HSE06+D3(BJ) run on monoclinic C4H4Cl2HgN2 (space group C2/c) finished: calculated band gap = 3.53 eV
PBEsol+DMFT run on cubic Co2GaGe (space group Fm-3m), at the lattice parameters of Co2AlGe finished: calculated band gap = 0.00 eV
hybrid DFT (HSE06) run on tetragonal Mg3BN3 (space group P4/mmm), -2% (001) biaxial strain finished: calculated band gap = 1.55 eV
r²SCAN+rVV10 run on Hf3FeIr2 (space group P4/mmm), +2.4% biaxial strain in the (001) plane finished: calculated band gap = 0.00 eV
DFT (PBEsol) run on rhombohedral Cr3Ru4Zn (space group R-3m) finished: calculated band gap = 0.00 eV
HSEsol run on 1T-PdSe2, uniaxial ε_[1-100] = +2%, ε⊥ = 0 finished: calculated band gap = 0.00 eV; vs observed: PdSe2 (orthorhombic, Pbca): band gap = 0.4 eV (polycrystal, thermal gap, p-type)
rMS-RPBEl run on Ti2Sn (space group P63/mmc), +3% uniaxial strain along [11-20], other dimensions held finished: calculated band gap = 0.00 eV
DFT (r2SCAN) run on monoclinic Y5ScSb6 (space group C2/m), +1.5% (001) biaxial strain finished: calculated band gap = 0.00 eV
DFT-LDA run on Ti3Co2PtSi3 (space group Cm), +3% uniaxial strain along [001] finished: calculated band gap = 0.00 eV
WC run on rhombohedral Mg4Au3Pb (space group R-3m) finished: calculated band gap = 0.00 eV
hybrid DFT (HSE06) run on orthorhombic Ga3AlPAs3 (space group Pmm2), uniaxial strain ∥ [100]: -1.5% finished: calculated band gap = 1.76 eV
HSE06+D3(BJ) run on triclinic C3H5N9 (space group P-1), P = 1.5 GPa finished: calculated band gap = 4.43 eV